DFT results

Q: What does r²SCAN+rVV10 give for non-polar orthorhombic (Pbcn) Hf0.75Zr0.25O2 with Gd on 6.25% of the cation sites and compensating vacancies on 1.56% of the O sites (stress-free, one quasi-random Hf23Zr7Gd2O63 cell)?
A: The effective coordination number of Gd is 5.4, the mean bond length of Gd is 2.244 Å, the effective coordination number of Hf is 5.7, the mean bond length of Hf is 2.078 Å, the effective coordination number of Zr is 5.7 and the mean bond length of Zr is 2.093 Å.

Q: What does r²SCAN+rVV10 give for polar o-HfO2 with 6.25% of the cations replaced by Gd and 1.56% of the O sites left vacant as compensation (polar-phase (111) in-plane lattice, ε∥ = 0%, this phase in its lowest-energy epitaxial orientation, single quasirandom Hf30Gd2O63 supercell)?
A: The effective coordination number of Gd is 6.4, the mean bond length of Gd is 2.291 Å, the effective coordination number of Hf is 6.7, the mean bond length of Hf is 2.129 Å, the effective coordination number of O is 3.4 and the mean bond length of O is 2.134 Å.